Simulation summary

With DFT (PBEsol), we obtain for ScPdGa (P6̄m2, hexagonal) a ρ(300 K) of 50.2 micro-ohm cm. Calculations on CaLaNO (R3m, rhombohedral) with HSE06+BSE (remark: doubtful) yield a binding energy of the first direct exciton of 0.304 eV and a n at 589 nm including e–h interaction of 2.595. Calculations on YScPd₂Ga₂ (P3̄m1, trigonal) with HSE03 yield a calculated band-gap energy of 0.00 eV. Calculations on Al₂GaN₃ (R3, rhombohedral) with PET-OMAD-S (machine-learned potential) yield a formation energy per atom of -1.20 eV atom⁻¹. Calculations on Cd₄Hg₂S₃Te₂Se (Cm, monoclinic) with PET-OMAD-S (machine-learned potential) yield a transverse acoustic velocity vT in polycrystalline form of 1.516 km s⁻¹ and a Debye temperature ΘD from the average sound velocity of 166.7 K. Calculations on Tl2CdZnF6 (P4/mmm) with hybrid DFT (HSE06) yield a formation energy per atom of -2.17 eV atom⁻¹. With hybrid DFT (HSE06), we obtain for FrBiBr₆ (R3̄, rhombohedral) ((112̄0)-plane biaxial strain: +1.5%) a calculated band-gap energy of 1.22 eV. Calculations on KNa₂Au₃P₂ (R3̄m, rhombohedral) with PET-OMAD-S (machine-learned potential) yield a formation energy per atom of -0.42 eV atom⁻¹. Calculations on FeCu₂Zn₄ (I4/mmm, tetragonal) with DFT (r2SCAN) yield a ρ_calc of 7.590 g/cm3, a ⟨dNN⟩ of 2.478 Å, an a of 4.064 Å, a c lattice constant of 11.78 Å and an average of the 11 shortest interatomic distances from the Zn site of 2.677 Å. With PET-OMAD-S (machine-learned potential), we obtain for ZrVW₄ (F4̄3m, cubic) a compression modulus of 224 GPa. With PET-MAD-S 1.6 (machine-learned potential), we obtain for Mg₃Zn₃SeTe₅ (P3m1, trigonal) a formation energy per atom of -0.84 eV atom⁻¹. With DFT (PBEsol), we obtain for SnSi₇ (Amm2, orthorhombic) (remark: without LO-TO splitting) a highest Γ-point phonon frequency of 484 cm^-1. With AM05, we obtain for SrBeSbH (P3m1, trigonal) a volume per atom of 18.6 Å^3/atom. Calculations on β-Nb2N (P-31m) with hybrid DFT (HSE06) yield a DOS near EF (about ±0.2 eV) of 0.302 states/eV per atom. Calculations on In₂GaAlAs₂P₂ (Cm, monoclinic) with hybrid DFT (HSE06) yield a ρ_calc of 4.615 g/cm3, a ⟨dNN⟩ of 2.444 Å, an a of 13.59 Å, a lattice parameter b of 4.083 Å, a c lattice constant of 7.088 Å and a cell angle beta (conventional cell) of 99.91 deg. Calculations on CoMoN₂ (P6₃mc, hexagonal) with DFT (PBEsol) yield a transverse acoustic velocity vT in polycrystalline form of 3.926 km s⁻¹ and a Debye temperature ΘD from the average sound velocity of 615.3 K.